Calculated properties

| crystal | symmetry | case | method | remark | specific surface energy [J/m2] |
|---|---|---|---|---|---|
| Ti₃Cu₄ (001) | #139 | - | r2SCAN | - | 2.18 |
| Mg₄Al₃Ru(HPO₄)₄(PO₄)₄·8H₂O (100) | #1 | - | r2SCAN | may be polar | 0.70 |
| ScTa(PO₄)₂(SO₄) | #9 | (111̄) surface plane | r2SCAN | may be polar | 0.89 |
| Ti₅Ga₄ (101̄0) | #193 | - | r2SCAN | - | 1.78 |
| Zr₄O (310) | #221 | - | r2SCAN | - | 1.89 |
| Ni₄Ir (121) | #87 | - | r2SCAN | - | 2.13 |
| Mg₃₆RuIr₁₇ (001) | #123 | - | r2SCAN | - | 0.61 |
| Lu2ScNi9 | R3m | (0001) surface | r2SCAN | - | 2.08 |
| AlN (213̄0) | - | - | r²SCAN+rVV10 | - | 2.74 |
| Ca2LaGeN | P4/mmm | (001) surface | r2SCAN | - | 0.93 |
| AgCdInS₃ (001) | #8 | - | r²SCAN+rVV10 | - | 0.58 |
| CuPdS₂ (211) | #53 | - | r2SCAN | - | 0.69 |